Simulation summary

crystal & symmetry & system & method & remark & result \\
\hline
Ba4SbPO & I4mm & - & r²SCAN+rVV10 and r²SCAN & signs depend on the cell's orientation & piezoelectric strain coefficient (d15) -0.5 pC/N; piezoelectric strain coefficient (d31) -2.1 pC/N; piezoelectric strain coefficient (d33) 6.0 pC/N \\
rhombohedral Sr$_6$CaHf(BO$_3$)$_6$ & R$\bar{3}$, No. 148 & conduction electrons & r²SCAN with spin–orbit coupling & - & highest power factor over relaxation time (300 K) 3.1 ×10¹⁰ W/(m K² s); highest power factor over relaxation time (600 K) 5.2 ×10¹⁰ W/(m K² s); highest power factor over relaxation time (900 K) 5.3 ×10¹⁰ W/(m K² s) \\